Computed values

crystal & space group & case & method & remark & defect formation energy [eV] \\
\hline
Nb4Pt5Sn5 & I-4 & neutral Sn vacancy (4-fold site), 28-atom cell, from the pure elements & r2SCAN meta-GGA & - & 4.63 \\
Pt5PdSe12 (platinum palladium selenide) & C2/m, #12 & neutral native Pt interstitial, 36 atoms per supercell, pure elements as reference & r2SCAN+D3(BJ)-ATM & - & 1.65 \\
Mo4SSe3Te4 & P1, #1 & neutral Te vacancy (site 4 of 4), 24 atoms per supercell, pure elements as reference & HSE06 hybrid DFT & doubtful: it includes the strain energy of another functional's geometry & 2.30 \\
K2TlAsCl6 & R3 & neutral Tl-on-K antisite (site 1 of 2), 30-atom cell, from the pure elements & DFT (PBEsol) & - & 2.13 \\
Mg3ZnSn2O8 & Imm2 & neutral Zn-on-Mg antisite (4-fold site), 28-atom cell, from the pure elements & optB88-vdW & doubtful: it includes the strain energy of another functional's geometry & 2.79 \\
AuSbS2 & P-1, #2 & neutral S vacancy (site 1 of 2), 32 atoms per supercell, pure elements as reference & rVV10 & - & 1.36 \\
Ti4GeC2Bi & P-6m2, #187 & neutral Bi-on-Ti antisite (site 2 of 2), 32 atoms per supercell, pure elements as reference & r2SCAN meta-GGA & - & 6.01 \\
CaZnTeO5 & C2/c & neutral Zn-on-Te antisite, 32-atom cell, from the pure elements & r2SCAN+D3(BJ) & doubtful: the cell isn't fully relaxed & 6.85 \\
Ta-Nb-Mo compound TaNbMo6 & P4/mmm, #123 & neutral Ta-on-Nb antisite, 32 atoms per supercell, pure elements as reference & HSE06 hybrid DFT & doubtful: it includes the strain energy of another functional's geometry & -0.12 \\
LiScNiSi & F-43m & neutral Li-on-Si antisite, 32-atom cell, from the pure elements & HSE06 hybrid DFT & doubtful: it includes the strain energy of another functional's geometry & 3.61 \\
Mg2CdZn4O7 (magnesium cadmium zinc oxide) & R3m, #160 & neutral Zn vacancy (site 3 of 4), 42 atoms per supercell, pure elements as reference & r2SCAN+D3(BJ) & - & 6.16 \\
Ta-Ru-Rh-Al compound TaRu2RhAl2 & P4mm, #99 & neutral Al vacancy (next to 5 Al, 4 Rh, 4 Ru and 1 Ta), 48 atoms per supercell, pure elements as reference & PET-MAD-S 1.6 (machine-learned potential) & - & 3.78 \\